DFT results

crystal & space group & functional & Debye temperature Θ_D from the average sound velocity [K] \\
\hline
monoclinic HfZrO3 & C2/m, No. 12 & MACE-MPA-0 (machine-learned potential) & 361.4 \\